Hf6O in R-3, V substituting for Hf, 1 in 24 by BLYP => density of states within about 0.4 eV of the Fermi level 0.699 states/eV per atom